First-principles data

formula  symmetry  case  theory  result
Ca3N2  P63/mmc  -  PET-OMAD-S (machine-learned potential)  lowest optical phonon at the zone centre (negative if imaginary) 87.05 cm⁻¹
BaSrCdF₆  Imm2, No. 44  -  GGA-PBEsol  lowest optical phonon at the zone centre (negative if imaginary) 72.32 cm⁻¹; mean electronic relative permittivity 2.531; long-wavelength refractive index (mean over directions) 1.591
TiV₂CN₂  P3m1, No. 156  at the lattice parameters of TiW₂CN₂  r2SCAN meta-GGA  lowest optical phonon at the zone centre (negative if imaginary) 150.6 cm⁻¹
Mg₂AgSb  Fm3̄m, No. 225  -  PET-MAD-S 1.6+D3(BJ) (machine-learned potential)  lowest optical phonon at the zone centre (negative if imaginary) 57.18 cm⁻¹
Sc₂InGaO₆  P3̄m1, No. 164  -3% uniaxial deformation along [0001], cell otherwise fixed  HSE06 hybrid DFT  lowest optical phonon at the zone centre (negative if imaginary) 73.15 cm⁻¹
Sn₄Pb₂SeTe₅  P3m1, No. 156  -  GGA-PBEsol  lowest optical phonon at the zone centre (negative if imaginary) 29.82 cm⁻¹
Sc4Sb3S  Cmmm  -  DFT-LDA  lowest optical phonon at the zone centre (negative if imaginary) 80.65 cm⁻¹
LaGa3Al  I4mm  -  GGA-PBEsol  lowest optical phonon at the zone centre (negative if imaginary) 60.02 cm⁻¹